Calculated properties

The (010) surface plane of PtHfSi2 (space group No. 31) (11.4-Å-thick slab) was studied in PBEsol (remark: doubtful), where its N(E) within ~0.2 eV of E_F equals 0.368 states/eV per atom.
A neutral Vac_O center (site 3 of 4) in GeNO2 (space group No. 6) (supercell of 32 atoms) was studied in HSE06+D3(BJ), where its calculated maximum bandgap in the neighbourhood of the Fermi energy equals 3.887 eV and its calculated energy separation between the highest filled and lowest empty states equals 3.887 eV.
Bi3Y4 (space group No. 220) was studied in HSE03, where its N(E) within ~0.4 eV of E_F equals 0.891 states/eV per atom.
GaInMg5Ca (space group No. 15) was studied in HISS, where its N(E) within ~0.4 eV of E_F equals 0.268 states/eV per atom.
A neutral Vac_O center in BiTeS2O (space group No. 129) (supercell of 40 atoms) was studied in LDA, where its N(E) within ~0.4 eV of E_F equals 0.207 states/eV per atom.
FeHf4Si (space group No. 124) was studied in HSE06 (remark: doubtful: it includes the strain energy of another functional's geometry), where its enthalpy of formation equals -0.19 eV per atom.
A neutral Al-on-Ir antisite in LaIr2Al3 (space group Cmcm) (24-atom cell) was studied in r²SCAN, where its average nearest-neighbor outward relaxation at the defect site equals 0.044 Å and its largest atomic shift in the host crystal equals 0.158 Å.
Within r²SCAN+SOC, the (110) surface of LiTaRuSi (space group F-43m) (19.1 Å film) is found to have a surface energy per unit area of 2.29 J/m2.
Within r²SCAN, an Ag_Ir center in IrCr3 (space group No. 223) (site fraction 1/8) is found to have a substitution energy E_sub of 2.88 eV.
Within PBEsol, the (11-20) surface plane of Sc2GeTe (space group No. 160) (4.0-Å-thick slab) is found to have a mean distance to the closest neighbouring atom of 2.627 Å, a separation of the film's two opposite outermost atomic planes of 2.543 Å and a shortest interatomic distance of 2.558 Å.
LaRhSi2 (space group Cmcm) was studied in HSE06, where its calculated band gap equals 0.00 eV. When it is measured, the band gap is 0 eV (oC16 (CeNiSi2 type), a metal, no gap).
ordered Hf0.8Ti0.2S2 (space group No. 164) was studied in r²SCAN+D3(BJ), where its a-axis length equals 3.594 Å and its cell length c equals 29.16 Å.
The (101) surface plane of Co8Ta (space group No. 139) (9.6-Å-thick slab) was studied in r²SCAN, where its mean distance to the closest neighbouring atom equals 2.397 Å, its separation of the film's two opposite outermost atomic planes equals 8.361 Å and its shortest interatomic distance equals 2.338 Å.
Cu5Ni7 (space group No. 25) was studied in HSE06, where its N(E) within ~0.4 eV of E_F equals 0.318 states/eV per atom, its spin polarisation of the electronic states near the Fermi level equals -26.09 % and its maximum local spin moment equals 0.884 Bohr magnetons.
Within SCAN+rVV10, a neutral As_Mn center in H2MnAsO5 (space group No. 15) (supercell of 36 atoms) (remark: not the ground state) is found to have a M_tot per cell of 12 Bohr magnetons and a maximum local spin moment of 3.682 Bohr magnetons.
Within r²SCAN+rVV10, a Pb_Ga center (site 1 of 2) in ordered In0.75Ga0.25As (space group No. 8) (site fraction 1/6) (remark: doubtful) is found to have a M_tot per cell of 0.375 Bohr magnetons and a maximum local spin moment of 0.053 Bohr magnetons.
The (110) surface plane of MnW3V4 (space group No. 123) (10.6-Å-thick slab) was studied in LDA, where its electron work function equals 4.59 eV.
Zn2Cd3Te4Se (space group No. 8) was studied in r²SCAN, where its polycrystalline transverse sound velocity equals 1.774 km/s and its Debye temperature derived from elastic moduli equals 188.3 K.
Within r²SCAN, a (111) surface slab of Ni6Y2B (approximately 9 Å thick, indexed in the ordered unit cell, with La on the outermost Y sites) is found to have a calculated band gap of 0.00 eV.
Within HSE06, the (11-20) surface plane of Sn2CuAuPd (space group No. 156) (4.4-Å-thick slab) (remark: doubtful) is found to have an electron work function of 4.19 eV.
Within r²SCAN, a Zn_Ga center in GaSc3CN (space group No. 164) (site fraction 1/6) (remark: doubtful: the k-mesh, or the interpolation on it, may be too coarse) is found to have a cell length c of 19.81 Å and an atomic volume change ΔΩ/Ω_0 of 0.460 %.
The (110) surface plane of Au8PdMg2 (space group No. 12) (3.9-Å-thick slab) was studied in r²SCAN (remark: doubtful: the cells may differ in a second way, such as a distortion that only some of them made, so their differences needn't come from the stated change), where its electron work function equals 4.47 eV.
A neutral Sb_Mg center in Cu2MgSbS4 (space group No. 121) (supercell of 32 atoms) was studied in r²SCAN+D3(BJ)+SOC, where its N(E) within ~0.4 eV of E_F equals 0.313 states/eV per atom.
Within PBEsol, C substituting for P (next to 2 Pd and 2 Si) in PdSi2P3 (space group Imm2) (1 in 15) (remark: doubtful: the average over energy may be far from the value at the Fermi level itself, and can even change the other way) is found to have a N(E) within ~0.4 eV of E_F of 0.214 states/eV per atom.
Within PBEsol, the (101) surface plane of GaFe4Ti5 (space group No. 123) (8.6-Å-thick slab) is found to have an electron work function of 3.99 eV.
A (100) surface slab of InPd2Ti2 (approximately 11 Å thick, indexed in the ordered unit cell, with Cu on the outermost Pd sites) was studied in r²SCAN (remark: doubtful: the cells may be in different spin or electronic states, so their differences needn't come from the stated change), where its electron work function equals 3.72 eV.
Within r²SCAN, the (100) surface of HgP2 (space group Pna21) (4.9 Å film) is found to have a surface energy per unit area of 0.39 J/m2.
Within HSEsol, the (110) surface plane of Sb2OS2 (space group No. 36) (3.7-Å-thick slab) is found to have an E_vac − E_CBM of 3.95 eV.
PdAu2Sn4 (space group P-1) was studied in LDA, where its N(E) within ~0.4 eV of E_F equals 0.361 states/eV per atom.
Within HSE06, the (110) surface plane of Mo3WNb (space group No. 107) (8.9-Å-thick slab) is found to have an electron work function of 4.59 eV.
Within HSE06, a (110) surface slab of AlGaPtSc (approximately 12 Å thick, indexed in the ordered unit cell, with Zr on the outermost Sc sites) is found to have an electron work function of 3.52 eV.
Mg6Ga5N (space group R-3c) was studied in HSE06, where its N(E) within ~0.4 eV of E_F equals 0.240 states/eV per atom.